| Formula | Symmetry | Case | Method | Remark | Work function Φ [eV] | experiment |
|---|---|---|---|---|---|---|
| NiSi | Pmmn, orthorhombic | (010) facet, 9.8 Å thick | DFT (PBE) | - | 5.01 | NiSi (Pnma): work function 4.82 eV |
| cubic CoGe | - | (001) facet, 9.3 Å thick | DFT (PBE) | doubtful | 4.45 | - |
| PtPdSi | I-4m2, tetragonal | (100) facet, 10.1 Å thick | DFT (PBEsol) | - | 5.13 | - |
| SnGeBi4Se8 | - | two-dimensional structure | DFT-LDA | doubtful | 5.65 | - |
| PtTe | R-3m, rhombohedral | (11-20) facet, 7.9 Å thick | vdW-DF-C09 | - | 4.91 | - |
| Heusler Co2MnGa | Fm-3m | (110) surface, 8.0 Å film | r2SCAN meta-GGA | doubtful | 4.72 | - |
| TaNb2P3 | Cc, monoclinic | (010) facet, 14.1 Å thick | DFT (PBEsol) | - | 4.08 | - |
| HfVS4 | P2/m, monoclinic | two-dimensional structure, 4 layers thick | DFT-LDA | doubtful | 5.99 | - |